Computed values

compound  symmetry  case  functional  result
Hf2Ga5  P4/mbm  (100) surface, 9.3 Å film  DFT (PBEsol)  average nearest-neighbor distance 2.697 Å; film thickness measured between the outermost atomic centers 8.294 Å; closest atom–atom distance 2.440 Å
BaRu$_{2}$O$_{6}$ (barium ruthenium oxide)  #55  (100) surface, 9.0 Å thick  DFT (r2SCAN)  average nearest-neighbor distance 1.965 Å; film thickness measured between the outermost atomic centers 8.064 Å; closest atom–atom distance 1.812 Å
Cs$_{3}$ReO$_{4}$ (cesium rhenium oxide)  #121  (100) surface, 13.4 Å thick  DFT (r2SCAN)  average nearest-neighbor distance 2.249 Å; film thickness measured between the outermost atomic centers 12.22 Å; closest atom–atom distance 1.800 Å
KUF$_{6}$ (potassium uranium fluoride)  #148  (11$\bar{2}$0) surface, 11.5 Å thick  DFT (PBEsol)  average nearest-neighbor distance 2.140 Å; film thickness measured between the outermost atomic centers 11.52 Å; closest atom–atom distance 2.026 Å
RuPt intermetallic  #166  (11$\bar{2}$0) surface, 6.8 Å thick  DFT (r2SCAN)  average nearest-neighbor distance 2.603 Å; film thickness measured between the outermost atomic centers 5.368 Å; closest atom–atom distance 2.531 Å
Ti$_{2}$NbPd$_{8}$ intermetallic  #12  (001) surface, 6.0 Å thick  DFT (r2SCAN)  average nearest-neighbor distance 2.609 Å; film thickness measured between the outermost atomic centers 5.187 Å; closest atom–atom distance 2.551 Å
Co$_{2}$PdNi intermetallic  #187  (11$\bar{2}$0) surface, 6.4 Å thick  DFT (PBEsol)  average nearest-neighbor distance 2.393 Å; film thickness measured between the outermost atomic centers 5.534 Å; closest atom–atom distance 2.305 Å
BeZnS$_{2}$ (beryllium zinc sulfide)  #26  (010) surface, 12.5 Å thick  hybrid DFT (HSE06)  average nearest-neighbor distance 2.160 Å; film thickness measured between the outermost atomic centers 10.60 Å; closest atom–atom distance 2.122 Å
MgCd$_{2}$Hg$_{2}$Te$_{5}$ (magnesium cadmium mercury telluride)  #44  (100) surface, 9.2 Å thick  hybrid DFT (HSE06)  average nearest-neighbor distance 2.776 Å; film thickness measured between the outermost atomic centers 7.467 Å; closest atom–atom distance 2.747 Å
Pd$_{3}$InSn intermetallic  #12  (100) surface, 9.7 Å thick  DFT (r2SCAN)  average nearest-neighbor distance 2.654 Å; film thickness measured between the outermost atomic centers 8.004 Å; closest atom–atom distance 2.608 Å
PdNiAuIn$_{2}$ intermetallic  #156  (11$\bar{2}$0) surface, 8.8 Å thick  DFT (r2SCAN)  average nearest-neighbor distance 2.609 Å; film thickness measured between the outermost atomic centers 7.185 Å; closest atom–atom distance 2.521 Å
Ag$_{3}$Al$_{7}$ intermetallic  -  slab model of the (110) surface, parent-cubic {551} orientation, thickness of about 12 Å, with replacement of the outermost aluminum by tin  DFT (PBEsol)  average nearest-neighbor distance 2.765 Å; vertical height h between the lowest and highest atoms 12.36 Å; distance from a substituent to the closest unsubstituted atom of the slab 2.898 Å
AcScTeO$_{6}$  #149  (11$\bar{2}$0) surface, 8.0 Å thick  hybrid DFT (HSE06)  average nearest-neighbor distance 1.943 Å; film thickness measured between the outermost atomic centers 7.245 Å; closest atom–atom distance 1.835 Å
Sn$_{3}$ZnO$_{4}$ (tin zinc oxide)  #38  two-dimensional (2D) nanosheet, N = 2 layers  HSE06+D3  average nearest-neighbor distance 2.092 Å; vertical height h between the lowest and highest atoms 7.282 Å; mean spacing of neighbouring layers 4.867 Å
RbLiSe (rubidium lithium selenide)  #129  (100) surface, 11.4 Å thick  DFT (PBEsol)  average nearest-neighbor distance 2.805 Å; film thickness measured between the outermost atomic centers 9.406 Å; closest atom–atom distance 2.494 Å
ErOs$_{2}$Si$_{2}$ (erbium osmium silicide)  #139  (100) surface, 4.1 Å thick  DFT (PBEsol)  average nearest-neighbor distance 2.518 Å; film thickness measured between the outermost atomic centers 2.798 Å; closest atom–atom distance 2.437 Å
Cs2SrZn2S4  C2/m  (110) surface, 11.8 Å film  DFT (PBEsol)  average nearest-neighbor distance 2.566 Å; film thickness measured between the outermost atomic centers 11.40 Å; closest atom–atom distance 2.164 Å
Cu$_{2}$CoBr$_{4}$ (copper cobalt bromide)  #121  (101) surface, 4.9 Å thick  hybrid DFT (HSE06)  average nearest-neighbor distance 2.364 Å; film thickness measured between the outermost atomic centers 3.825 Å; closest atom–atom distance 2.351 Å
Sc$_{6}$SeS$_{5}$  #12  (010) surface, 16.5 Å thick  DFT (r2SCAN)  average nearest-neighbor distance 2.527 Å; film thickness measured between the outermost atomic centers 15.02 Å; closest atom–atom distance 2.418 Å
Y$_{5}$SiSe$_{4}$  #87  (100) surface, 4.5 Å thick  DFT (r2SCAN)  average nearest-neighbor distance 2.762 Å; film thickness measured between the outermost atomic centers 4.145 Å; closest atom–atom distance 2.699 Å
Y$_{5}$ScCu$_{4}$ intermetallic  #123  (110) surface, 9.7 Å thick  DFT (r2SCAN)  average nearest-neighbor distance 2.849 Å; film thickness measured between the outermost atomic centers 7.535 Å; closest atom–atom distance 2.786 Å
Ti$_{3}$VFe$_{4}$ intermetallic  #123  (110) surface, 10.2 Å thick  DFT (PBEsol)  average nearest-neighbor distance 2.413 Å; film thickness measured between the outermost atomic centers 8.406 Å; closest atom–atom distance 2.252 Å
Hf$_{5}$CN$_{4}$  #12  (110) surface, 9.1 Å thick  DFT (r2SCAN)  average nearest-neighbor distance 2.146 Å; film thickness measured between the outermost atomic centers 8.119 Å; closest atom–atom distance 2.009 Å
Ti5TaCo6  -  (010) film, about 12 Å thick ({110} on the underlying cubic axes), with Ir for the outermost Co  DFT (PBEsol)  average nearest-neighbor distance 2.552 Å; vertical height h between the lowest and highest atoms 11.01 Å; distance from a substituent to the closest unsubstituted atom of the slab 2.541 Å